ScSeI (Pmmn) / r2SCAN+D4 / static dielectric constant 12.5
Te2SO7 (Pmn21) / r2SCAN+D4 / static dielectric constant 14.8